Simulation summary

## tetragonal (P42/nmc) HfO2 with Sn on 3.12% of the cation sites and uncompensated vacancies on 3.12% of the O sites, stress-free, one quasi-random Hf31SnO62 cell
HSE06 results
remark: not checked against measurements; the tetragonal cell is distorted, and is tetragonal only on average; the cell is held, and may deform if free
tr(ε∞)/3: 4.66

## m-hafnium oxide, Be_Hf, charge -2, Be relaxed off the site, like an interstitial beside a vacancy, no free-carrier scattering, averaged over directions
HSE06 (partly with r2SCAN force constants) + T-matrix and Boltzmann transport results
remark: the same calculation in r2SCAN missed its lab check on dopants that give free carriers; the defect's scattering is probably a little low; the host's anharmonic force constants fit less well than usual
critical defect concentration for a 10% drop in κL at 300 K: 3.1e+19 cm^-3
critical defect concentration for a 50% drop in κL at 300 K: 4.3e+20 cm^-3

## a free-standing (010) film of 6 cation layers cut from polar orthorhombic (Pca21) ZrO2, polar axis c, with 1 NH3 taken up on each face per 27 Å² cell
one-shot HSE06 on r2SCAN+rVV10 orbitals and geometries results
remark: not checked against measurements; sensitive to the arrangement of H
Δ(E_vac − E_VBM) relative to the bare film (bulk VBM, mean of the two faces): -1.99 eV

## ZrF4 on clean Cu(111), coverage 1.14 per nm², intact
r2SCAN+rVV10 results
minimum Zr-Cu distance between adsorbate Zr and surface Cu: 3.24 Å
largest change in d(Zr–F) from the free to the adsorbed molecule: 0.029 Å

## butanal adsorbed on amorphous Si2N2O with 1.7 NH2, 3.4 OH and 3.4 NH per nm², coverage 0.85 per nm², intact
RPBE-D3//r2SCAN+rVV10 results
remark: not checked against measurements; one small patch, and a learned potential made the glass; the surface is metastable, as it has a lower form
adsorption energy (negative if bound): -0.99 eV

## In-Ga-Zn oxide (amorphous, 2:1:2 metal atomic ratio), 28 Zn atoms, defect-free, quenched sample 4
HSE06 on r2SCAN geometries results
remark: such values missed their lab check; a learned potential made the glass
absolute zinc-67 quadrupolar coupling C_Q averaged over all zinc atoms: 22.1 MHz
average magnitude of C_Q(⁶⁷Zn) for the 22 Zn atoms bonded to 4 O: 22.4 MHz
average magnitude of C_Q(⁶⁷Zn) for the 5 Zn atoms bonded to 5 O: 19.6 MHz

## tungsten [Im-3m], freestanding (110) thin film (t = 1.12 nm), 5 atomic layers, 300 K, current along [001]
PBEsol on rescaled r2SCAN geometries results
remark: not checked against measurements
Sharvin conductance per width GSh/W at a Fermi-level offset of -0.2 eV: 16.2 G₀/nm
Sharvin conductance per width GSh/W at a Fermi-level offset of -0.1 eV: 16.7 G₀/nm
Sharvin conductance per width GSh/W at a Fermi-level offset of +0.1 eV: 20.1 G₀/nm
Sharvin conductance per width GSh/W at a Fermi-level offset of +0.2 eV: 21.2 G₀/nm

## CH2C adspecies on the Si termination of NbSi2(10-12)
r2SCAN+rVV10//rev-vdW-DF2 results
remark: the same calculation in rev-vdW-DF2 missed its lab check
ΔE_form (ref. CH4(g) and H2(g)): 2.09 eV

## amorphous InGaZnO4 (cooled at 3 K/ps), Zn atom (bonded to 4 O; 3.27 Å from the defect) at interstitial H (charge +1; as a hydroxyl; nearest metals Zn at 2.5 Å, In at 2.6 Å, Ga at 2.9 Å, Zn at 2.9 Å and Zn at 3.1 Å)
r2SCAN results
remark: not checked against measurements; a learned potential made the glass; includes a lasting rearrangement of the glass; without the cell's charged background, about 0.2 eV higher per unit of positive charge; with the core hole its sign may differ
Zn 1s binding energy shift in the initial-state approximation, relative to the Zn mean in the pristine film: 0.22 eV
Zn 1s binding energy shift without final-state effects, relative to the same atom in the absence of the defect: -0.07 eV

## gas-phase dissociative electron attachment e⁻ + SiH2F(NsBu2) → SiH2(NsBu2) + F⁻
PBE0-D3(BJ)//ωB97X-D3(BJ) results
remark: not checked against measurements
thermochemical threshold at 0 K: 3.18 eV

## ZnEt2 adsorbed on amorphous Al2O3 with 7.2 OH per nm², coverage 0.45 per nm², intact
r2SCAN+rVV10 results
remark: one small patch, and a learned potential made the glass; the surface is metastable, as it has a lower form; at best metastable, as a reacted form is lower in r2SCAN+rVV10
adsorption-induced deformation energy of the surface: 0.15 eV
ΔE_def of the adsorbate: 0.15 eV
interaction energy of adsorbate and substrate frozen in their adsorbed geometries: -1.40 eV
nonlocal correlation contribution to the adsorption energy (dispersion): -0.48 eV

## aqueous species MoO2Cl2(OH)(H2O)⁻, distorted octahedral, singlet
ωB97M-V/SMD//B3LYP-D4 with no outer waters results
IAO-derived charge on the molybdenum atom: 1.72 e
mean IAO partial charge on the Cl ligands: -0.61 e
IAO charge on the hydroxide ligand: -0.42 e
⟨q_IAO(O_oxo)⟩: -0.58 e
IAO fragment charge of coordinated H2O: 0.09 e
IAO charge on the most positive H: 0.426 e

## NH2/NH-terminated amorphous Si3N4 (4.3 NH2/nm², 4.3 NH/nm²), TiCl4 adsorbed on a full inhibitor layer of acetylacetone (enol) (bound by Hacac + NH2* → C5H7O2* + NH3; 3.4 per nm²), less one molecule per cell,, 1.16 nm² cell
transition-state theory on optB88-vdW//r2SCAN+rVV10 results
remark: not checked against measurements; one patch of a glass that a learned potential made; the slab has a lower form; with estimated vibrations
Arrhenius E_des for intact molecular desorption at 250 °C: 1.10 eV
lg(k_des/s⁻¹), molecular desorption, T = 150 °C: 5.1
lg(k_des/s⁻¹), molecular desorption, T = 250 °C: 7.6
lg(k_des/s⁻¹), molecular desorption, T = 350 °C: 9.3

## gas-phase dissociative electron attachment e⁻ + HNiPr2 → NHiPr⁻ + iPr, parent molecule: diisopropylamine
CCSD(T)//ωB97X-D3(BJ) results
remark: not checked against measurements
thermochemical threshold at 0 K: 2.70 eV

## amorphous In-Ga oxide (In:Ga = 1:1), O atom (bonded to 1 In and 2 Ga; 3.60 Å from the defect) at interstitial H (charge +1; as a hydroxyl; nearest metals Ga at 2.5 Å, Ga at 2.7 Å, In at 2.7 Å, In at 2.7 Å and Ga at 2.8 Å)
r2SCAN results
remark: such values missed their lab check; a learned potential made the glass
¹⁷O QCC (C_Q): 5.39 MHz
EFG tensor asymmetry: 0.54

## monoclinic gallium oxide, (V_Ga–Al_Ga) defect complex, charge -3, on the Ga site with 4 O at 1.84 to 1.87 Å, atom: O with 3 Ga at 1.89 to 1.94 Å, 2.0 Å from the defect
r2SCAN ΔSCF results
remark: such values missed their lab check
O 1s binding energy shift with respect to the corresponding site in the pristine bulk: -2.17 eV
O 1s core-level shift with respect to the site-averaged pristine bulk value: -2.07 eV
initial-state O 1s binding-energy shift with respect to the corresponding site in the pristine crystal: -2.26 eV
final-state contribution to the O 1s core-level shift relative to the same site in the perfect crystal: 0.09 eV